Calculated properties

1. Cd3PbSe4 in Pmmm, #47: DFT-HSE06 atomic volume 24.6 Å³/atom